Calculated properties

Q: What does r2SCAN+rVV10 give for HfCl4 adsorbed on a full inhibitor layer of acetic acid (bound by AcOH → C2H3O2* + ½ H2; 5.6 per nm²) on clean (100) surface of TiN (in-plane cell area 1.78 nm²) (remark: not checked against measurements)?
A: The energy change on adsorption of the intact molecule (negative if bound) is -0.39 eV.

Q: What does RPBE//r2SCAN+rVV10 give for bis(cyclopentadienyl)ruthenium adsorbed on Ru(0001) (clean surface) (in-plane cell area 1.01 nm²) (remark: not checked against measurements; crowded by its periodic images; the adsorbed molecule has a nearly broken bond)?
A: The energy change on adsorption of the intact molecule (negative if bound) is 0.15 eV.

Task: estimate the rev-vdW-DF2//r2SCAN+rVV10 result for MoCl5 adsorbed on a full inhibitor layer of butylphosphonic acid (bound by BuPO3H2 → PC4H10O3* + ½ H2; 5.4 per nm²) on bare W(110) (1.48 nm² cell) (remark: not checked against measurements; the adsorbed precursor is ionized, so this holds only at about one per cell).
Answer: energy change on adsorption of the intact molecule (negative if bound) -1.72 eV

Q: What does HSE06-D3(BJ)//r2SCAN+rVV10 give for methoxo(methyl)bis(methylcyclopentadienyl)hafnium adsorbed on a full inhibitor layer of (dimethylamino)trimethylsilane (bound by SiMe3(NMe2) + H* → SiC3H9* + C2H7N; 2.8 per nm²), less one molecule per cell, on a-SiO$_{2}$ slab with 4.1 surface OH per nm² (in-plane cell area 1.45 nm²) (remark: not checked against measurements; one patch of a glass that a learned potential made; the slab has a lower form)?
A: The energy change on adsorption of the intact molecule (negative if bound) is -1.04 eV.

Q: What does r2SCAN+rVV10 give for (cyclopentadienyl)tris(dimethylamido)hafnium adsorbed on a full inhibitor layer of hexafluoroacetylacetone (enol) (bound by Hhfac → C5HO2F6* + ½ H2; 2.7 per nm²), less one molecule per cell, on Cu(111) (clean surface) (in-plane cell area 1.48 nm²) (remark: not checked against measurements; the inhibitors move aside, over an unknown barrier)?
A: The energy change on adsorption of the intact molecule (negative if bound) is -1.24 eV.

Q: What does rev-vdW-DF2//r2SCAN+rVV10 give for bis(cyclopentadienyl)cobalt adsorbed on amorphous Si3N4 with 4.3 NH2 and 4.3 NH per nm² (1.16 nm² cell) (remark: not checked against measurements; one patch of a glass that a learned potential made; the slab has a lower form)?
A: The energy change on adsorption of the intact molecule (negative if bound) is -0.63 eV.

Task: estimate the r2SCAN+rVV10 result for Mo(CO)6 adsorbed on a full inhibitor layer of ethanol (bound by EtOH + OH* → C2H5O* + H2O; 5.4 per nm²) on a-Al$_{2}$O$_{3}$ slab with 7.2 surface OH per nm² (in-plane cell area 1.11 nm²) (remark: not checked against measurements; one patch of a glass that a learned potential made; the slab has a lower form).
Answer: energy change on adsorption of the intact molecule (negative if bound) -0.59 eV

Q: What does HSE06-D3(BJ)//r2SCAN+rVV10 give for butylphosphonic acid adsorbed on AlN(0001) with a mixed 3:1 NH$_{2}$:NH$_{3}$ termination, one group on every top Al atom (in-plane cell area 1.00 nm²) (remark: not checked against measurements; the polar slab has an unscreened field)?
A: The energy change on adsorption of the intact molecule (negative if bound) is -1.07 eV.

Task: estimate the optB88-vdW//r2SCAN+rVV10 result for (cyclopentadienyl)tris(dimethylamido)hafnium adsorbed on a full inhibitor layer of benzenethiol (bound by PhSH + OH* → C6H5S* + H2O; 4.2 per nm²), less one molecule per cell, on a-HfO$_{2}$ slab with 6.7 surface OH per nm² (in-plane cell area 1.19 nm²) (remark: not checked against measurements; one patch of a glass that a learned potential made).
Answer: energy change on adsorption of the intact molecule (negative if bound) -1.18 eV